Computed values

Formula  Space group  Case  Functional  Remark  Result
MnPtTe  R3m, #160  -  HSE  -  computed energy band gap 0.00 eV
FeSbTe  P2₁/c, #14  under uniaxial strain of +2.25% in the [100] direction, other dimensions fixed  HSE  doubtful  average electron effective mass 0.97 m0